Calculated properties

- Bi3La4Te in P2/c, monoclinic: DFT-HSE06 volume 35.8 A^3/atom
- AgAu4Sc5 in P4/mmm, tetragonal: DFT-HSE06 (remark: doubtful: it includes the strain energy of another functional's geometry) formation energy per atom -0.74 eV/atom